Simulation summary

| Formula | Symmetry | Case | Theory | Remark | Surface energy [J/m2] |
|---|---|---|---|---|---|
| (10-10)-oriented Y10Sn3Sb3 surface | P-62m | - | r²SCAN | - | 1.05 |
| (01-15)-oriented In2TeSe surface | R3m | - | r²SCAN | may be polar | 0.39 |
| (130)-oriented LaPtAu2 surface | C2/c | - | r²SCAN | - | 1.05 |
| (11-20)-oriented TaNi4Al3 surface | R-3m | NSP calculation | r²SCAN | - | 1.87 |
| (100)-oriented In2HfO5 surface | Pnma | - | r²SCAN | - | 1.09 |
| (10-17)-oriented Y2AsS surface | R-3m | - | r²SCAN | - | 0.98 |
| (01-12)-oriented ScFeCo2 surface | R-3m | - | r²SCAN | - | 2.28 |
| (10-13)-oriented CaGaSn surface | P63/mmc | - | r²SCAN | perhaps lowered by a distortion | 0.79 |
| (021)-oriented Sr2Ni3Ge5 surface | Ibam | NSP calculation | r²SCAN | - | 0.94 |
| P2S3 | P21/c | (010) surface | r²SCAN+rVV10 | - | 0.15 |
| Fe2CoAl | F-43m | (111) surface | r²SCAN | - | 2.44 |
| (102)-oriented TiCuSiAs surface | P4/nmm | - | GGA-PBEsol | - | 1.47 |